With r2SCAN, we obtain for Mg4B6O13 (I-43m, no. 217) a calculated band gap of 5.56 eV.
With r2SCAN, we obtain for Rb4SnO4 (P21/c) a density of 4.23 g/cm³, an energy above competing phases of -59 meV/atom and a cohesive energy of 3.58 eV/atom.
Calculations on V2Al4O11 (R32, no. 155) with r2SCAN+D4 yield a shear modulus of 57.2 GPa and a Young's modulus of 138 GPa.
Calculations on GaNiGe (F-43m, no. 216) (spin-orbit: if heavy) with linear response in r2SCAN yield an electron-phonon coupling λ of 0.46.
Calculations on IrRe7 (Pmma, no. 51) with r2SCAN yield a bulk modulus of 392 GPa.
Calculations on Ti2Zr (P6/mmm, no. 191) with r2SCAN yield a root-mean-square Fermi velocity of 2.50 10⁵ m/s, a plasma frequency along a of 2.61 eV, a plasma frequency along b of 2.61 eV and a plasma frequency along c of 2.68 eV.
Calculations on chalcopyrite beryllium silicon nitride (I-42d, no. 122) (temperature: 300, grain: 20, mass of: Be, mass: 28.1) with Boltzmann equation in r2SCAN, with Be's mass set to 28.1 yield a mean lattice thermal conductivity at 300 K by the Boltzmann equation in r2SCAN, with one element's mass changed of 99.86 W/(m K), a lattice thermal conductivity in its best direction at 300 K by the Boltzmann equation in r2SCAN, with one element's mass changed of 111.75 W/(m K), a lattice thermal conductivity in its worst direction at 300 K by the Boltzmann equation in r2SCAN, with one element's mass changed of 93.92 W/(m K), a ratio of the best direction's lattice thermal conductivity to the worst's at 300 K by the Boltzmann equation in r2SCAN, with one element's mass changed of 1.19, a mean lattice thermal conductivity with one isotope of each element at 300 K by the Boltzmann equation in r2SCAN, with one element's mass changed of 100.70 W/(m K) and a mean width of the phonons, as a share of their frequency, at 300 K by the Boltzmann equation in r2SCAN, with one element's mass changed of 0.38 %.
Calculations on GeAsP (Pbam, no. 55) (temperature: 900, bands: hse06, carriers: holes, doping: 19) with AMSET without the carriers' screening of phonons (r2SCAN's bands fitted to HSE06's, with spin-orbit coupling) yield a rate at which polar phonons scatter holes in the pure crystal at 900 K of 30.8 per ps and a Seebeck coefficient with 10¹⁹ holes per cm³ at 900 K by AMSET of 496 μV/K.